Relaxed structures from a DFT study of these cases:
- an As dangling bond (backed by three Ga) with added F near the interface of HfO2 on GaAs(110)
- an As dangling bond (backed by three Ga) near the interface of HfO2 on GaAs(110)

They can include metastable forms and reference structures, such as a clean host or a free molecule. Learned potentials proposed many of the starting structures, and made any amorphous part.

A periodic cell (As48FGa48H3Hf39O78, charge -2), relaxed in r2SCAN:
217
Lattice="11.3358 0 0 0 12.0234 0 -0.0142 0.5917 27.5038" pbc="T T T"
As 7.06 0.109 0.028
Ga 8.174 2.28 0.13
As 1.26 0.124 0.328
As 6.914 4.411 0.284
As 7.11 8.321 0.271
Ga 2.84 2.057 0.459
As 1.347 4.053 0.462
Ga 8.593 10.225 0.503
Ga 8.422 6.322 0.624
Ga 2.664 10.165 0.599
Ga 2.652 6.042 0.819
As 1.294 8.084 0.75
Ga 5.84 0.186 2.194
As 9.819 2.189 2.208
Ga 5.841 8.257 2.337
Ga 0.003 0.228 2.407
As 4.314 2.134 2.432
Ga 5.66 4.202 2.39
As 4.34 10.221 2.377
Ga 11.296 4.112 2.457
As 9.933 6.159 2.538
As 4.359 6.256 2.505
As 9.947 10.254 2.549
Ga 11.241 8.209 2.713
Ga 8.515 2.167 4.303
As 1.444 0.214 4.427
As 7.087 0.173 4.356
Ga 2.918 2.173 4.439
As 1.472 4.175 4.406
As 7.085 4.164 4.414
Ga 2.892 10.241 4.388
Ga 2.881 6.205 4.468
Ga 8.482 6.176 4.489
As 7.106 8.207 4.46
Ga 8.508 10.22 4.499
As 1.478 8.218 4.56
As 9.939 2.19 6.34
Ga 0.034 0.196 6.447
Ga 5.7 0.182 6.37
Ga 0.04 4.188 6.39
Ga 5.694 4.18 6.434
Ga 5.692 8.214 6.445
As 4.264 10.215 6.432
As 4.281 2.178 6.475
As 4.29 6.195 6.482
As 9.945 6.189 6.462
Ga 0.029 8.202 6.529
As 9.955 10.209 6.493
Ga 8.527 2.19 8.351
As 1.466 4.196 8.385
As 7.1 4.187 8.448
Ga 2.849 10.219 8.445
As 7.122 12.193 8.374
As 1.419 0.189 8.494
Ga 2.857 2.173 8.47
Ga 2.88 6.199 8.489
Ga 8.52 6.197 8.454
As 1.455 8.191 8.52
As 7.103 8.213 8.462
Ga 8.555 10.197 8.498
As 9.979 2.208 10.339
Ga 0.069 4.204 10.367
Ga 5.644 4.184 10.441
Ga 5.662 8.241 10.449
Ga 5.687 12.197 10.354
As 4.249 2.162 10.488
As 4.272 6.214 10.517
As 9.936 6.18 10.455
Ga 0.059 8.151 10.537
As 4.209 10.223 10.474
As 9.999 10.169 10.516
Ga 0.032 12.214 10.546
As 7.275 12.191 12.234
Ga 8.502 2.282 12.26
As 1.528 4.177 12.329
As 7.032 4.198 12.445
Ga 8.392 6.219 12.364
As 7.031 8.238 12.458
Ga 8.579 10.131 12.509
Ga 2.743 10.213 12.5
Ga 2.917 2.137 12.588
Ga 2.979 6.152 12.642
As 1.456 8.119 12.579
As 1.37 12.237 12.647
Ga 5.666 12.112 13.963
Ga -0.007 4.498 14.149
As 10.026 2.336 14.204
As 9.673 6.238 14.413
Ga 11.179 8.195 14.436
As 4.153 10.23 14.42
Ga 5.683 4.169 14.533
Ga 5.645 8.246 14.509
As 4.331 2.075 14.582
Ga 11.126 12.223 14.645
As 4.285 6.193 14.743
As 9.793 10.19 14.689
H 8.974 2.408 15.289
O 1.172 5.067 15.413
O 6.472 11.676 15.619
H 6.6 8.462 15.723
O 7.009 4.126 15.952
O 0.4 8.022 16.328
O 0.08 0.706 16.519
Hf 8.319 5.623 16.738
Hf 4.362 11.909 16.656
Hf 1.569 6.251 16.836
O 8.657 7.886 17.204
O 9.064 3.824 17.29
O 6.509 6.288 17.444
Hf 10.234 9.053 17.369
Hf 7.238 11.628 17.41
O 3.074 1.183 17.485
O 5.837 1.204 17.484
O 2.716 10.742 17.509
Hf 6.91 2.873 17.625
O 8.51 1.325 17.662
Hf 10.381 2.338 17.669
O 2.887 4.912 17.705
O 3.217 7.477 17.661
O 5.36 10.524 17.809
O 8.974 10.653 17.81
O 5.083 3.795 17.87
O 0.233 5.516 18.037
Hf 4.627 5.939 18.07
Hf 1.281 12.187 18.08
O 1.074 2.461 18.201
Hf 3.199 3.017 18.402
Hf 3.675 9.28 18.536
O 8.739 5.951 18.716
O 0.024 10.43 18.728
Hf 7.406 7.554 18.942
O 10.797 0.921 19.135
O 10.63 7.936 19.072
O 5.269 7.785 19.242
O 7.268 11.777 19.498
Hf 10.56 5.928 19.64
Hf 9.345 11.651 19.635
O 7.144 3.216 19.653
O 10.407 3.424 19.652
O 2.133 9.067 19.898
O 7.692 9.255 19.88
O 1.924 0.691 19.99
O 4.331 2.165 20.04
O 4.866 5.253 20.021
O 2.231 3.761 20.055
O 4.206 10.319 20.256
Hf 0.144 9.143 20.446
Hf 0.715 2.414 20.462
Hf 6.273 10.461 20.658
O 7.223 6.689 20.752
Hf 8.768 3.336 20.927
O 8.931 1.22 20.982
Hf 5.511 3.471 20.99
O 0.678 6.389 21.031
O 9.431 5.227 21.192
O 10.106 10.599 21.158
Hf 3.472 0.61 21.265
Hf 5.273 6.841 21.327
O 3.292 7.074 21.485
Hf 2.265 5.175 21.575
O 5.404 12.109 21.586
O 10.094 8.065 21.71
Hf 3.128 9.172 21.82
O 5.323 8.838 21.97
O 0.15 1.286 22.098
O 0.868 3.706 22.12
O 7.224 4.259 22.109
O 4.084 4.266 22.264
O 1.143 8.911 22.27
O 7.481 10.829 22.322
Hf 8.187 6.152 22.544
O 2.971 11.101 22.54
O 2.855 1.895 22.579
O 5.883 2.299 22.712
Hf 9.151 9.562 22.849
Hf 9.665 0.869 22.89
O 9.313 2.968 22.86
O 7.783 8.075 23.029
Hf 0.193 7.25 23.102
O 5.906 6.421 23.171
O 1.766 5.882 23.396
Hf 6.209 12.275 23.4
O 9.998 6.014 23.605
Hf 0.913 2.426 23.775
O 10.083 11.147 23.826
O 7.889 1.109 24.043
Hf 4.2 3.032 23.985
Hf 7.599 3.15 24.046
Hf 6.095 8.775 23.98
O 3.406 8.914 23.958
O 10.253 8.558 24.222
O 5.361 10.646 24.207
O 4.534 0.963 24.489
O 7.82 5.293 24.48
O 10.677 1.465 24.638
Hf 3.362 11.354 24.552
F 7.777 9.783 24.7
O 1.679 12.472 24.67
O 3.988 5.04 24.804
O 2.399 3.221 24.856
O 0.163 4.232 24.937
O 5.908 3.529 25.012
Hf 5.801 5.702 25.169
O 0.888 7.273 25.2
Hf 2.02 5.267 25.315
Hf 9.788 5.102 25.398
O 0.941 9.886 25.366
Hf 11.285 11.682 25.439
O 5.663 7.637 25.482
Hf 2.551 8.551 25.693
O 8.803 3.359 25.803
Hf 10.713 8.594 26.133
O 3.393 10.339 26.341
O 3.125 6.773 26.443
O 9.74 6.786 26.58
O 10.037 10.446 26.662
H 3.88 2.64 26.808

A periodic cell (As48FGa48H3Hf39O78, charge -2), relaxed in r2SCAN:
217
Lattice="11.3358 0 0 0 12.0234 0 -0.0142 0.5917 27.5038" pbc="T T T"
Ga 8.109 2.286 0.096
Ga 8.663 10.191 0.126
As 1.313 0.076 0.275
As 6.794 4.424 0.307
Ga 2.819 2.036 0.477
As 1.242 3.946 0.456
Ga 8.113 6.497 0.547
Ga 2.71 10.1 0.542
As 1.277 8.09 0.667
Ga 2.457 5.968 0.879
F 6.743 7.667 1.489
Ga 5.84 0.129 2.176
As 9.719 2.134 2.175
Ga 11.239 0.137 2.281
As 4.272 2.054 2.446
Ga 5.583 4.134 2.42
Ga 11.123 4.108 2.379
As 9.761 6.204 2.411
As 4.292 10.187 2.396
As 9.775 10.166 2.388
As 4.133 6.081 2.609
Ga 11.17 8.193 2.609
Ga 5.451 8.093 2.772
Ga 8.451 2.127 4.292
As 7.026 0.138 4.354
As 1.319 0.153 4.366
Ga 2.796 2.124 4.402
As 1.296 4.112 4.382
As 7.03 4.132 4.417
Ga 2.792 10.203 4.385
Ga 8.439 10.188 4.435
Ga 8.427 6.146 4.455
As 1.363 8.179 4.516
Ga 2.695 6.117 4.554
As 7.039 8.167 4.593
As 9.856 2.143 6.343
Ga 5.612 0.154 6.355
Ga 11.296 0.154 6.426
As 4.183 2.149 6.443
Ga 5.616 4.146 6.428
Ga 11.281 4.136 6.406
As 9.876 6.155 6.445
As 4.175 10.187 6.432
As 4.198 6.157 6.504
Ga 5.596 8.185 6.537
Ga 11.29 8.172 6.509
As 9.877 10.171 6.453
Ga 8.455 2.159 8.354
As 1.4 4.168 8.387
As 7.031 4.16 8.444
Ga 8.459 6.168 8.447
As 7.045 12.168 8.358
Ga 2.796 2.15 8.465
Ga 2.813 6.171 8.514
As 1.392 8.167 8.502
As 7.042 8.187 8.509
Ga 2.778 10.199 8.452
Ga 8.488 10.177 8.476
As 1.352 12.191 8.479
As 9.927 2.195 10.333
Ga 5.631 12.181 10.348
Ga 0.02 4.187 10.378
Ga 5.595 4.169 10.45
As 9.889 6.166 10.447
As 4.197 2.148 10.482
As 4.222 6.199 10.529
Ga 0.014 8.14 10.528
Ga 5.609 8.23 10.489
As 4.154 10.21 10.475
As 9.95 10.156 10.495
Ga 11.318 12.203 10.543
As 7.25 12.185 12.203
Ga 8.467 2.28 12.261
As 1.486 4.17 12.343
As 6.998 4.197 12.449
Ga 8.361 6.214 12.368
As 6.999 8.232 12.479
Ga 8.549 10.126 12.504
Ga 2.713 10.219 12.512
Ga 2.885 2.134 12.593
Ga 2.941 6.144 12.65
As 1.427 8.121 12.568
As 1.331 12.238 12.647
Ga 5.677 12.117 13.955
As 9.984 2.342 14.21
Ga 11.301 4.5 14.175
As 9.654 6.252 14.414
Ga 11.166 8.2 14.432
As 4.148 10.248 14.418
Ga 5.614 8.249 14.526
As 4.332 2.077 14.571
Ga 5.68 4.182 14.556
As 4.255 6.194 14.746
As 9.776 10.201 14.683
Ga 11.105 12.242 14.659
H 8.932 2.411 15.294
O 1.143 5.054 15.449
O 6.52 11.712 15.598
H 6.567 8.461 15.742
O 7.025 4.157 15.964
O 0.413 8.028 16.308
O 0.101 0.743 16.517
Hf 4.389 11.949 16.634
Hf 8.338 5.66 16.765
Hf 1.594 6.265 16.836
O 8.672 7.926 17.231
O 9.083 3.852 17.303
Hf 10.262 9.098 17.348
Hf 7.254 11.64 17.407
O 3.104 1.219 17.47
O 5.878 1.23 17.47
O 6.542 6.329 17.454
O 2.785 10.782 17.497
Hf 6.952 2.9 17.639
O 3.272 7.509 17.643
O 8.546 1.348 17.719
Hf 10.413 2.37 17.691
O 2.922 4.942 17.714
O 5.412 10.536 17.748
O 9.014 10.701 17.837
O 5.123 3.821 17.876
O 0.263 5.559 18.064
Hf 4.666 5.973 18.077
Hf 1.319 12.203 18.071
O 1.101 2.491 18.207
Hf 3.242 3.039 18.395
Hf 3.764 9.312 18.504
O 0.146 10.427 18.63
O 8.748 5.984 18.758
Hf 7.438 7.602 18.979
O 10.67 7.972 19.043
O 10.834 0.941 19.145
O 5.314 7.797 19.264
O 7.255 11.805 19.509
O 7.2 3.265 19.668
O 10.434 3.464 19.674
Hf 10.587 5.983 19.665
Hf 9.321 11.743 19.65
O 2.224 9.108 19.848
O 7.752 9.306 19.912
O 1.974 0.698 19.984
O 4.401 2.174 20.026
O 4.968 5.284 20.012
O 2.3 3.765 20.052
O 4.305 10.357 20.239
Hf 0.235 9.181 20.364
Hf 0.754 2.43 20.458
O 7.282 6.825 20.848
Hf 6.348 10.485 20.751
O 8.937 1.29 21.012
Hf 8.808 3.429 20.965
Hf 5.564 3.494 20.98
O 0.755 6.433 20.998
O 10.185 10.615 21.061
O 9.467 5.309 21.244
Hf 3.531 0.64 21.258
Hf 5.314 6.816 21.378
O 3.349 7.107 21.473
Hf 2.301 5.187 21.556
O 5.46 12.133 21.647
O 10.142 8.07 21.664
Hf 3.211 9.211 21.768
O 5.407 8.851 21.964
O 0.142 1.329 22.086
O 0.89 3.741 22.079
O 7.234 4.379 22.12
O 4.167 4.36 22.246
O 1.221 8.953 22.189
O 7.594 10.888 22.404
O 2.908 1.983 22.506
O 3.044 11.126 22.535
Hf 8.244 6.291 22.622
O 5.936 2.363 22.727
Hf 9.287 9.594 22.75
Hf 9.653 0.942 22.94
O 9.316 3.053 22.908
Hf 0.311 7.303 23.073
O 5.951 6.572 23.287
O 7.841 8.261 23.256
O 1.799 5.86 23.371
Hf 6.211 12.322 23.476
O 10.054 6.136 23.63
Hf 0.953 2.453 23.754
O 10.092 11.185 23.782
O 3.584 8.925 23.872
Hf 4.212 3.052 23.962
Hf 7.576 3.232 24.043
O 7.889 1.184 24.091
Hf 5.94 8.72 24.061
O 10.498 8.713 24.134
O 5.486 10.642 24.301
O 4.525 0.973 24.458
O 7.829 5.36 24.509
O 1.808 0.621 24.59
O 10.739 1.475 24.626
Hf 3.294 11.282 24.584
O 2.44 3.253 24.845
O 3.983 5.089 24.763
O 0.201 4.209 24.866
O 5.889 3.607 25.029
O 1.106 7.402 25.106
O 1.459 10.132 25.134
Hf 2.015 5.267 25.316
Hf 5.746 5.73 25.251
Hf 0.137 11.654 25.313
Hf 9.837 5.065 25.353
O 5.111 7.657 25.532
Hf 2.9 8.434 25.694
O 8.759 3.367 25.831
Hf 10.726 8.495 26.089
As 8.007 8.808 26.344
O 3.639 10.232 26.412
O 10.153 6.578 26.533
O 3.059 6.601 26.581
O 10.392 10.543 26.619
H 3.864 2.71 26.835
As 6.983 0.684 27.467

A periodic cell (As48FGa48H3Hf39O78, charge -1, net moment 1 μB), relaxed in r2SCAN:
217
Lattice="11.3358 0 0 0 12.0234 0 -0.0142 0.5917 27.5038" pbc="T T T"
As 6.994 0.16 -0.002
Ga 8.151 2.323 0.115
As 1.248 0.115 0.298
As 6.884 4.473 0.286
Ga 8.638 10.323 0.299
As 1.25 3.999 0.426
Ga 8.459 6.384 0.396
Ga 2.805 2.053 0.463
Ga 2.638 10.15 0.576
As 1.265 8.087 0.721
Ga 2.518 5.997 0.829
F 6.654 7.805 1.313
Ga 5.815 0.192 2.196
As 9.744 2.185 2.192
Ga 11.249 0.198 2.342
As 4.27 2.127 2.429
Ga 11.179 4.141 2.406
Ga 5.627 4.195 2.4
As 4.273 10.243 2.382
As 9.809 6.223 2.455
As 9.815 10.217 2.468
As 4.164 6.13 2.576
Ga 5.476 8.157 2.671
Ga 11.182 8.22 2.669
Ga 8.458 2.165 4.302
As 1.344 0.202 4.389
As 7.023 0.179 4.359
Ga 2.825 2.17 4.414
As 1.329 4.149 4.396
As 7.031 4.162 4.419
Ga 2.805 10.245 4.394
Ga 2.725 6.155 4.535
Ga 8.409 6.179 4.458
As 1.39 8.216 4.542
As 7.029 8.203 4.537
Ga 8.428 10.225 4.473
As 9.861 2.175 6.346
Ga 5.62 0.185 6.368
Ga 11.302 0.189 6.437
Ga 5.619 4.177 6.435
Ga 11.283 4.171 6.405
As 9.875 6.189 6.436
As 4.188 10.217 6.432
As 4.195 2.179 6.454
As 4.208 6.188 6.496
Ga 5.607 8.212 6.507
Ga 11.293 8.201 6.522
As 9.883 10.203 6.467
Ga 8.457 2.184 8.358
As 1.401 4.193 8.383
As 7.036 4.184 8.443
Ga 8.46 6.193 8.443
As 7.053 12.191 8.364
As 1.357 0.188 8.483
Ga 2.795 2.174 8.469
Ga 2.814 6.195 8.506
As 1.395 8.19 8.507
As 7.044 8.21 8.49
Ga 2.783 10.22 8.45
Ga 8.491 10.198 8.487
As 9.928 2.21 10.335
Ga 5.631 12.196 10.349
Ga 0.019 4.204 10.373
Ga 5.594 4.185 10.446
As 9.888 6.182 10.443
As 4.198 2.164 10.483
As 4.223 6.214 10.522
Ga 0.011 8.154 10.529
Ga 5.61 8.243 10.474
As 4.157 10.224 10.472
As 9.951 10.171 10.502
Ga 11.317 12.218 10.543
As 7.245 12.192 12.209
Ga 8.462 2.286 12.26
As 1.485 4.178 12.337
As 6.996 4.205 12.446
Ga 8.357 6.223 12.361
As 6.995 8.239 12.471
Ga 8.545 10.132 12.505
Ga 2.709 10.224 12.503
Ga 2.884 2.144 12.592
Ga 2.939 6.151 12.643
As 1.427 8.126 12.564
As 1.335 12.245 12.641
Ga 5.661 12.118 13.95
As 9.983 2.336 14.208
Ga 11.295 4.494 14.165
As 9.652 6.25 14.408
Ga 11.167 8.197 14.424
As 4.136 10.246 14.416
Ga 5.672 4.18 14.547
Ga 5.613 8.252 14.521
As 4.323 2.08 14.578
Ga 11.109 12.235 14.643
As 4.251 6.198 14.747
As 9.778 10.197 14.684
H 8.929 2.397 15.291
O 1.133 5.035 15.448
O 6.496 11.695 15.6
H 6.565 8.466 15.738
O 7.019 4.149 15.963
O 0.419 8.014 16.306
O 0.102 0.733 16.513
Hf 4.389 11.93 16.631
Hf 8.335 5.638 16.747
Hf 1.598 6.25 16.822
O 8.678 7.914 17.223
O 9.083 3.836 17.298
Hf 10.268 9.078 17.338
Hf 7.255 11.629 17.394
O 3.108 1.199 17.474
O 5.88 1.217 17.471
O 6.542 6.321 17.456
O 2.771 10.761 17.5
Hf 6.954 2.884 17.631
O 8.553 1.329 17.705
Hf 10.416 2.352 17.665
O 2.93 4.923 17.698
O 3.269 7.494 17.663
O 5.406 10.523 17.77
O 9.007 10.675 17.82
O 5.129 3.808 17.889
O 0.283 5.544 18.068
Hf 4.665 5.958 18.071
Hf 1.319 12.196 18.064
O 1.108 2.478 18.202
Hf 3.246 3.027 18.387
Hf 3.748 9.302 18.508
O 8.754 5.97 18.742
O 0.116 10.424 18.655
Hf 7.454 7.589 18.959
O 10.674 7.955 19.045
O 10.839 0.935 19.134
O 5.321 7.799 19.269
O 7.27 11.786 19.498
Hf 9.344 11.708 19.618
O 7.196 3.243 19.664
O 10.443 3.455 19.667
Hf 10.587 5.96 19.652
O 2.205 9.091 19.877
O 7.76 9.285 19.923
O 1.974 0.686 19.981
O 4.393 2.158 20.039
O 2.3 3.757 20.048
O 4.941 5.27 20.022
O 4.271 10.355 20.244
Hf 0.759 2.42 20.439
Hf 0.218 9.165 20.375
Hf 6.329 10.47 20.702
O 7.287 6.804 20.831
Hf 8.813 3.398 20.944
O 8.954 1.257 20.988
Hf 5.565 3.476 20.978
O 0.733 6.399 21.025
O 10.181 10.61 21.077
Hf 3.535 0.606 21.243
O 9.456 5.283 21.225
Hf 5.314 6.834 21.336
O 3.34 7.089 21.483
Hf 2.315 5.174 21.558
O 5.469 12.113 21.623
O 10.116 8.045 21.661
Hf 3.18 9.185 21.785
O 5.362 8.849 21.969
O 0.186 1.292 22.074
O 0.925 3.709 22.096
O 7.251 4.342 22.123
O 1.189 8.929 22.231
O 4.151 4.296 22.26
O 7.58 10.858 22.376
O 2.925 1.901 22.558
Hf 8.23 6.25 22.598
O 3.072 11.094 22.555
O 5.965 2.326 22.714
Hf 9.255 9.572 22.734
Hf 9.697 0.901 22.889
O 9.347 3.005 22.874
Hf 0.259 7.254 23.068
O 5.944 6.521 23.233
O 7.814 8.231 23.275
O 1.821 5.875 23.379
Hf 6.282 12.29 23.425
O 10.046 6.053 23.607
Hf 0.991 2.419 23.738
O 10.087 11.145 23.788
Hf 4.248 3.036 23.969
Hf 7.62 3.189 24.03
Hf 5.944 8.677 24.039
O 3.548 8.909 23.956
O 7.943 1.144 24.069
O 10.333 8.608 24.155
O 5.54 10.63 24.304
O 4.605 0.958 24.479
O 7.852 5.322 24.499
O 10.761 1.456 24.604
Hf 3.449 11.34 24.566
O 1.803 12.478 24.65
O 2.462 3.206 24.848
O 4.021 5.042 24.798
O 0.229 4.188 24.856
O 5.937 3.535 25.028
O 0.95 7.293 25.142
Hf 5.818 5.681 25.223
Hf 2.049 5.248 25.299
O 1.053 9.869 25.304
Hf 9.869 5.044 25.359
Hf 0.061 11.668 25.368
O 5.433 7.593 25.579
Hf 2.628 8.518 25.689
O 8.817 3.353 25.815
Hf 10.75 8.581 26.08
O 3.453 10.314 26.355
O 3.063 6.714 26.488
O 9.973 6.646 26.555
As 7.829 8.98 26.553
O 10.232 10.553 26.636
H 3.859 2.66 26.825

A periodic cell (As48FGa48H3Hf39O78, charge -1, net moment 1 μB), relaxed in r2SCAN:
217
Lattice="11.3358 0 0 0 12.0234 0 -0.0142 0.5917 27.5038" pbc="T T T"
As 7.015 0.118 -0.002
Ga 8.195 2.263 0.11
As 1.239 0.119 0.328
As 6.89 4.358 0.297
As 1.329 4.043 0.447
Ga 8.627 10.333 0.417
Ga 2.824 2.048 0.455
Ga 8.485 6.157 0.62
As 7.282 8.268 0.555
Ga 2.632 10.157 0.594
As 1.273 8.076 0.748
Ga 2.626 6.037 0.802
Ga 5.83 0.177 2.204
As 9.797 2.17 2.205
Ga 11.312 0.21 2.399
As 4.289 2.114 2.434
Ga 5.654 4.168 2.416
Ga 5.695 8.225 2.432
As 4.297 10.23 2.38
Ga 11.297 4.078 2.455
As 4.309 6.199 2.513
As 9.9 10.221 2.534
As 9.933 6.131 2.57
Ga 11.228 8.193 2.706
Ga 8.5 2.152 4.311
As 1.404 0.194 4.428
As 7.063 0.164 4.361
Ga 2.894 2.148 4.446
As 1.446 4.148 4.416
As 7.062 4.141 4.433
Ga 2.857 10.229 4.406
Ga 8.454 6.149 4.505
Ga 2.839 6.183 4.487
As 7.084 8.189 4.47
Ga 8.477 10.211 4.503
As 1.446 8.204 4.564
As 9.912 2.175 6.348
Ga 5.673 0.169 6.381
Ga 0.012 4.17 6.402
As 4.236 10.204 6.438
Ga 0.006 0.182 6.458
As 4.25 2.16 6.482
Ga 5.663 4.162 6.452
As 4.26 6.178 6.487
As 9.919 6.176 6.47
Ga 0.001 8.189 6.539
Ga 5.655 8.199 6.46
As 9.927 10.194 6.49
Ga 8.5 2.179 8.363
As 1.441 4.185 8.391
As 7.097 12.182 8.379
Ga 2.83 2.162 8.483
As 7.073 4.175 8.457
Ga 2.852 6.189 8.5
Ga 8.493 6.184 8.466
As 1.43 8.181 8.524
As 7.079 8.201 8.464
Ga 2.822 10.21 8.458
Ga 8.527 10.186 8.504
As 1.392 12.2 8.499
As 9.956 2.201 10.344
Ga 0.046 4.196 10.377
Ga 5.662 12.19 10.362
As 4.225 2.154 10.495
Ga 5.619 4.175 10.454
As 4.249 6.207 10.52
As 9.914 6.173 10.46
Ga 0.035 8.145 10.544
Ga 5.636 8.234 10.456
As 4.186 10.216 10.48
As 9.976 10.162 10.517
Ga 0.007 12.207 10.556
As 7.257 12.186 12.235
Ga 8.48 2.278 12.267
As 1.508 4.172 12.336
Ga 8.371 6.215 12.371
As 7.012 4.195 12.454
As 7.011 8.233 12.458
Ga 8.559 10.126 12.515
Ga 2.725 10.21 12.512
Ga 2.897 2.134 12.6
Ga 2.957 6.148 12.645
As 1.438 8.117 12.579
As 1.352 12.233 12.652
Ga 5.655 12.109 13.97
As 10.006 2.334 14.21
Ga 11.311 4.495 14.159
As 9.659 6.24 14.416
Ga 11.166 8.194 14.44
As 4.141 10.23 14.429
Ga 5.666 4.172 14.546
Ga 5.627 8.242 14.513
As 4.32 2.073 14.59
As 4.261 6.195 14.745
As 9.779 10.19 14.693
Ga 11.112 12.223 14.652
H 8.953 2.405 15.293
O 1.153 5.057 15.426
O 6.466 11.675 15.627
H 6.594 8.451 15.719
O 7 4.137 15.964
O 0.401 8.02 16.326
O 0.084 0.713 16.523
Hf 8.317 5.63 16.747
Hf 4.368 11.911 16.661
Hf 1.583 6.253 16.829
O 8.661 7.895 17.218
O 9.065 3.829 17.295
Hf 10.242 9.059 17.37
Hf 7.243 11.632 17.415
O 3.084 1.187 17.493
O 5.848 1.21 17.489
O 6.512 6.3 17.463
O 2.726 10.746 17.518
Hf 6.92 2.878 17.632
O 8.522 1.328 17.678
Hf 10.388 2.344 17.669
O 2.904 4.914 17.7
O 3.231 7.485 17.677
O 5.37 10.526 17.82
O 8.981 10.658 17.818
O 5.099 3.803 17.901
O 0.26 5.528 18.052
Hf 4.633 5.949 18.092
Hf 1.29 12.195 18.084
O 1.084 2.468 18.207
Hf 3.212 3.022 18.402
Hf 3.689 9.29 18.545
O 8.751 5.959 18.726
O 0.037 10.439 18.731
Hf 7.418 7.564 18.957
O 10.809 0.932 19.141
O 10.649 7.948 19.076
O 5.28 7.796 19.269
O 7.277 11.781 19.506
Hf 10.575 5.943 19.642
Hf 9.354 11.663 19.633
O 7.155 3.224 19.664
O 10.418 3.435 19.657
O 2.151 9.08 19.914
O 7.705 9.26 19.906
O 1.936 0.695 19.999
O 4.865 5.265 20.046
O 4.342 2.165 20.056
O 2.251 3.767 20.056
O 4.213 10.348 20.27
Hf 0.162 9.159 20.445
Hf 0.728 2.422 20.457
Hf 6.283 10.47 20.672
O 7.23 6.692 20.77
Hf 8.782 3.351 20.925
O 8.942 1.234 20.987
Hf 5.52 3.48 20.988
O 0.694 6.391 21.044
O 9.447 5.24 21.199
O 10.119 10.611 21.158
Hf 3.489 0.605 21.269
Hf 5.285 6.86 21.347
O 3.305 7.086 21.492
Hf 2.291 5.18 21.572
O 5.424 12.122 21.607
O 10.112 8.071 21.707
Hf 3.147 9.18 21.829
O 5.337 8.855 21.977
O 0.168 1.295 22.1
O 0.899 3.71 22.124
O 7.227 4.289 22.117
O 4.107 4.274 22.284
O 1.16 8.923 22.284
O 7.5 10.838 22.342
Hf 8.213 6.166 22.548
O 2.887 1.888 22.599
O 3.003 11.101 22.573
O 5.918 2.314 22.733
Hf 9.167 9.573 22.837
Hf 9.68 0.885 22.889
O 9.322 2.985 22.863
O 7.799 8.09 23.029
Hf 0.213 7.252 23.088
O 5.887 6.493 23.23
O 1.793 5.892 23.398
Hf 6.238 12.275 23.415
O 10.02 6.016 23.605
Hf 0.948 2.428 23.768
O 10.096 11.156 23.823
Hf 4.228 3.045 23.998
Hf 7.596 3.162 24.027
Hf 6.119 8.762 24.008
O 3.459 8.88 23.98
O 7.912 1.122 24.058
O 10.258 8.557 24.215
O 5.39 10.647 24.234
O 4.57 0.977 24.515
O 7.836 5.3 24.482
O 10.703 1.474 24.634
Hf 3.404 11.374 24.571
F 7.791 9.767 24.745
O 1.703 12.469 24.686
O 4.013 5.059 24.824
O 2.427 3.229 24.863
O 0.192 4.224 24.919
O 5.93 3.553 25.035
Hf 5.829 5.722 25.19
O 0.887 7.269 25.206
Hf 2.041 5.271 25.306
Hf 9.818 5.084 25.382
O 0.935 9.879 25.372
Hf 11.303 11.694 25.421
O 5.847 7.665 25.599
Hf 2.545 8.558 25.684
O 8.82 3.362 25.811
Hf 10.713 8.59 26.114
O 3.147 6.795 26.447
O 3.392 10.336 26.353
O 9.741 6.767 26.585
O 10.024 10.451 26.648
H 3.876 2.612 26.817
